Calculated properties

Q: What does r2SCAN meta-GGA give for As1 Eu1 I1 O2 (P2$_1$/m)?
A: The magnetic moment is 1.40 μB per atom.